First-principles data

Within HISS, Cu2ZnSnSe4 (I-42m) (remark: doubtful) is found to have a computed largest energy gap near the Fermi level of 1.020 eV. Experimentally, Cu2ZnSnSe4 (kesterite) has a band gap of 1.0 eV (direct).

Within HSE06, Cd replacing Ti in a sheet of TiZrTaSe₆ (1 in 4) is found to have a computed largest energy gap near the Fermi level of 0.628 eV and a computed E_gap (HOMO-LUMO) of 0.000 eV.

Ag substituting for Si in Ba3SiO5 (I4/mcm) (1 in 4) was studied in DD-RSH-CAM, where its computed largest energy gap near the Fermi level equals 2.456 eV, its computed E_gap (HOMO-LUMO) equals 2.137 eV, its total spin moment per cell equals 1 Bohr magnetons and its max. atomic spin moment m_s equals 0.857 Bohr magnetons.

Sn substituting for Ga (site 4 of 8) in Ga8Te3Se3S2 (Cm) (1 in 16) was studied in HSE06+D3(BJ), where its computed largest energy gap near the Fermi level equals 0.393 eV and its computed E_gap (HOMO-LUMO) equals 0.000 eV.